DFT results

| formula | space group | case | method | remark | result | experiment |
|---|---|---|---|---|---|---|
| iron cobalt germanide (Fe2Co3Ge) | P-3m1, No. 164 | - | TM | - | magnetic moment 1.72 Bohr magnetons per atom | - |
| BN | Fmm2, No. 42 | - | r2SCAN+rVV10 | - | calculated E_gap 3.89 eV | BN (phase not stated): band gap = 5.9 eV (298 K) |
| La-Y-Pt compound LaYPt2 | Amm2, No. 38 | (001) plane strained biaxially by +0.8% | r2SCAN+SOC | - | atomic volume 23.8 Å^3/atom | - |
| CdInBiTe | R3m | - | PET-OMAD-S (machine-learned potential) | without LO-TO splitting | highest Γ-point phonon frequency 150 cm-1 | - |
| Al2GaN2P | Cm, No. 8 | - | MS2 | - | electronic DOS in a window of about ±0.4 eV centered on the Fermi energy 0.070 states/eV per atom | - |
| In4BiSb3S4 | P1 | - | HSE06+D3(BJ) | - | reciprocal of the direction-averaged inverse hole effective mass 0.415 m0; highest zone-center phonon frequency of the computed cell 299.8 cm-1; mixing energy relative to InSbS and InBiS in the C2/m structure 0.147 meV/atom | - |
| ordered VW0.5Mo0.5 | Fm-3m, No. 225 | external pressure of 3 GPa | r2SCAN | - | unit-cell parameter a 6.098 angstrom; crystal density 11.18 g/cm3; avg. NN distance r_NN 2.641 angstrom | - |
| Ga2Ag2STe3 | C2, No. 5 | external pressure of 3 GPa | r2SCAN | - | atomic volume 26.4 Å^3/atom | - |
| LiNbRhGa | F-43m | - | PBEsol | - | bulk modulus K 168 GPa | - |
| MoTeSe | Cm, No. 8 | - | TASK | doubtful | m_e* 0.85 m0 | - |
| NiAs-type ScTe | P63/mmc, No. 194 | uniaxially strained by -1.5% along [11-20] | r2SCAN | - | calculated E_gap 0.00 eV | - |
| Zr2TaSi3C6 | P3m1, No. 156 | - | PET-MAD-S 1.6 (machine-learned potential) | - | elastic stiffness c44 7.53 GPa; Poisson's ratio (Hill) 0.382 | - |